| Crystal | Space group | Functional | Result |
|---|---|---|---|
| TaMoO5 | C2/c | r2SCAN+U shifted to the HSE06 gap | refractive index n in the crystallographic c direction at λ = 589 nm 2.42; refractive index for 589 nm light polarised parallel to the b-axis 2.60; n(589 nm) for E ⊥ bc 3.18 |
| HgTc2O8 | P-3m1 | r2SCAN+rVV10 shifted to the HSE06 gap | real part of the refractive index at 589 nm with the electric field perpendicular to c 2.28; refractive index n in the crystallographic c direction at λ = 589 nm 2.22 |
| K2Fe2O(C2O4)2Cl2·4H2O | Fdd2 | r2SCAN+U+rVV10 shifted to the HSE06 gap | n_a(589 nm) 1.72; refractive index for 589 nm light polarised parallel to the b-axis 1.73; refractive index n in the crystallographic c direction at λ = 589 nm 1.66 |
| Cu3NbTe2Se2 | Cmm2 | r2SCAN+rVV10 shifted to the HSE06 gap | n_a(589 nm) 3.65; refractive index for 589 nm light polarised parallel to the b-axis 3.42; refractive index n in the crystallographic c direction at λ = 589 nm 3.46 |
| LiLa2CrO6 | P-1 | r2SCAN+U shifted to the HSE06 gap | refractive index n at 43° from [100] (λ = 589 nm) 1.97; index of refraction at 589 nm almost perpendicular to the ab-plane 2.08; index of refraction at 45° to the b-axis for a wavelength of 589 nm 2.17 |
| K2Lu(CO3)(PO4) | P21/m | r2SCAN shifted to the HSE06 gap | refractive index for 589 nm light polarised parallel to the b-axis 1.52; refractive index n at 12° from [100] (λ = 589 nm) 1.56; refractive index at 12° from [001] at a wavelength of 589 nm 1.58 |
| Rb2Mg(H2P2O7)2·2H2O | P-1 | r2SCAN shifted to the HSE06 gap | refractive index n at 45° from [100] (λ = 589 nm) 1.50; index of refraction at 48° to the b-axis for a wavelength of 589 nm 1.51; refractive index at 23° from [001] at a wavelength of 589 nm 1.54 |
| ZnMnIn4Se8 | P-4 | r2SCAN+rVV10 shifted to the HSE06 gap | real part of the refractive index at 589 nm with the electric field perpendicular to c 2.96; refractive index n in the crystallographic c direction at λ = 589 nm 2.90 |
| CuFeBr2Cl2 | C2 | r2SCAN+U+rVV10 shifted to the HSE06 gap | refractive index at 18° from [001] at a wavelength of 589 nm 2.86; n(589 nm) nearly ⊥ bc 3.22; index of refraction at 16° to the b-axis for a wavelength of 589 nm 4.27 |
| CaAtF | P4/nmm | r2SCAN shifted to the HSE06 gap + SOC | real part of the refractive index at 589 nm with the electric field perpendicular to c 2.24; refractive index n in the crystallographic c direction at λ = 589 nm 2.07 |
| C10H14DyN3O10 | P-1 | r2SCAN+rVV10 shifted to the HSE06 gap | index of refraction at 30° to the b-axis for a wavelength of 589 nm 1.61; refractive index n at 34° from [100] (λ = 589 nm) 1.72; refractive index at 6° from [001] at a wavelength of 589 nm 1.77 |
| Tl2HgNpBr8 | P2/m | r2SCAN+rVV10 shifted to the HSE06 gap | refractive index n at 37° from [100] (λ = 589 nm) 2.02; refractive index for 589 nm light polarised parallel to the b-axis 2.05; refractive index at 41° from [001] at a wavelength of 589 nm 2.18 |